Simulation summary

compound  symmetry  case  functional  remark  result
monoclinic Zn₂TeI₃  P2₁/c, no. 14  -  r²SCAN+D4  -  formation energy per atom -0.58 eV atom⁻¹
orthorhombic LaRhIn₂  Cmcm, no. 63  neutral lanthanum-site vacancy (V_La), La-rich growth conditions  r2SCAN meta-GGA  -  ΔE_f 2.71 eV
monoclinic Sr₂Ag₂Sn  C2/c, no. 15  compare: mixture  PBEsol against the same mixture relaxed again  -  energy above the competing phase assemblage at the GGA-PBEsol level -4 meV/atom
hexagonal SrAgBi(10-11) slab  P6₃/mmc, no. 194  -  r²SCAN+rVV10  -  ionization potential (IP) 2.92 eV
monoclinic Ni₁₃Ga₉(021) slab  C2/m, no. 12  spin-restricted  r2SCAN meta-GGA  -  surface energy 1.87 J/m²
monoclinic ordered HfSe₁.₅S₁.₅  Pm, no. 6  -  HSE06 hybrid DFT  -  calculated energy band gap 1.31 eV
rhombohedral La₄Ti₃O₁₂  R-3, no. 148  -  a search for hops corrected in HSE06 (with a learned potential, which alone relaxed some or all structures)  here with no correction for the supercell's size  HSE06 hybrid-functional diffusion barrier of oxygen vacancies along the easiest route 0.56 eV
hexagonal Hf₃Ta₂Al₃  P6₃/mcm, no. 193  spin-restricted  r2SCAN meta-GGA  -  theoretical density 10.82 g/cm3; cohesive energy 6.10 eV atom⁻¹; total DOS at the Fermi energy 0.438 per eV per atom
rhombohedral CuAlP₂S₆(0001) slab  R3, no. 146  -  r²SCAN+rVV10  -  surface energy 0.16 J/m²
rhombohedral Sr₂Zr₇O₁₆  R-3, no. 148  -  r²SCANh  -  net magnetic moment μ 0.00 μ_B/atom
MgCr2O4  Fd-3m  neutral Cr vacancy, Cr-rich  r2SCAN meta-GGA  -  ΔE_f 6.49 eV
orthorhombic Y₂Pd₄Zn₃(132) slab  Cmce, no. 64  -  r2SCAN meta-GGA  -  surface energy 1.41 J/m²
α-Sr₂GeN₂  -  -  r2SCAN meta-GGA  -  net magnetic moment μ 0.00 μ_B/atom
tetragonal Sr₁₅MgSn₁₆O₄₈  I-42m, no. 121  -  HSE06 hybrid DFT  -  formation energy per atom -2.25 eV atom⁻¹
hexagonal Hf₅Al₃N  P6₃/mcm, no. 193  -  r2SCAN meta-GGA  -  elongation ratio of the Wulff shape 1.01; Wulff shape flatness 1; percentage of total facet area from the dominant form in the equilibrium morphology 39 %; weighted surface energy γ̄ (Wulff shape) 1.985 J/m²; E_f of a 5 nm nanoparticle -0.472 eV atom⁻¹; sphericity of the Wulff shape 0.96
Ta5Ga2C3  R-3m  (01-12) surface  r2SCAN meta-GGA  -  vacuum work function 3.89 eV